Simulation summary

Sc on Mo's site at the 1/2⟨111⟩ edge dislocation in Mo in Im-3m (Burgers vector 1/2⟨111⟩, line along ⟨112⟩, glide plane (110), one defect per 7.7 Å of line) was studied in GGA-PBEsol, where its d_NN(Sc) at the dislocation core equals 2.77 Å, its net charge of Sc at the dislocation core from Löwdin population analysis equals 0.25 e, its distance r from the core center, most stable site equals 1.7 Å and its excess Voronoi cell volume at its preferred segregation site in the solute-free core equals 15.5 %.
cyclo[CH2CH2CH2CH2CH2CH2] adsorbed on Si-terminated tetragonal MoSi2(112) was studied in rev-vdW-DF2 (remark: this method missed its lab check), where its chemisorption or physisorption energy (negative if bound) equals -0.46 eV and its ΔE_form (ref. CH4(g) and H2(g)) equals 3.35 eV.
[NH2Br]⁻ (loose complex) → H⁻ + NHBr in the gas phase was studied in ωB97M-V//ωB97X-D3(BJ) (remark: not checked against measurements), where its dissociation energy at 0 K equals 4.74 eV.
A C atom (in C3H9Si; bonded to 3 H and Si; one of 3 alike) of reacted SiMe3Cl (split into C3H9Si (on O) and Cl (on Ir)) on Ir(111)-(2×2) with 0.25 ML of O in fcc sites (surface coverage 0.98 nm⁻²) was studied in RPBE ΔSCF on r2SCAN+rVV10 geometries (remark: not checked against measurements; other products may be lower), where its chemical shift of the carbon 1s binding energy relative to C with 3 H and one Si as neighbours in chlorotrimethylsilane vapour, with the surface's pre-adsorption work function added equals -1.15 eV.
Within r2SCAN+rVV10 with HSE06 band edges, the Zr(Zn) defect in zinc telluride (growth conditions chosen to minimise the dopant's formation energy, chemical potentials of -1.23 eV (Zr) and -0.08 eV (Zn) referenced to the elements) (remark: not checked against measurements) is found to have a formation energy at the VBM for charge state -4 of 12.16 eV and a ΔH_f (E_F = E_VBM + E_g/2) of 2.13 eV.
Within LAK on r2SCAN geometries, zinc-blende SiC (3C, F-43m) with 6.25% Sb substitution on the C sublattice (3.0×10²¹ dopants/cm³) (neutral dopants on a regular lattice, r2SCAN cell of the dopant-free crystal, SOC off) (remark: the same calculation in HSE06 missed its lab check; the mass is rough, as the band is strongly mixed) is found to have an electron conductivity effective mass of 0.398 m_0 and a Drude plasma frequency of 3.24 eV.
Within transition-state theory on HSE06-D3(BJ)//r2SCAN+rVV10, the reaction RuCpEt(CO)2 → Ru(C5H5)Et(CO)* + CO (RuCpEt(CO)2 = dicarbonyl(cyclopentadienyl)(ethyl)ruthenium) on a-Si3N4 with 4.3 NH2/nm² and 4.3 NH/nm² (1.16 nm² surface unit cell, gas-phase pressure of 10 Pa) (remark: r2SCAN+rVV10 missed its lab check on sticking probabilities; an approximate top, which may be no true saddle; its edge-sharing tetrahedra may be unusually reactive; one patch of a glass that a learned potential made; the slab has a lower form; with estimated vibrations) is found to have a log10 k_fwd (k_fwd in s⁻¹, adsorbed reactant) at 250 °C of -7.9.
Within HSE06 on r2SCAN geometries, an O atom (bonded to 1 In and 2 Ga at 1.84 to 2.18 Å) in InGaZnO4 in a low-density amorphous state at 5.53 g/cm³ (pristine, quenched model 3) (remark: such values missed their lab check; a learned potential made the glass) is found to have a nuclear quadrupole coupling constant C_Q of ¹⁷O of 5.88 MHz.